{"compound": "rhombohedral zinc nitride", "space_group": "R-3c", "method": "PET-OMat-S (machine-learned potential)", "lowest zone-center optical phonon frequency (negative if imaginary) [cm⁻¹]": 74.53}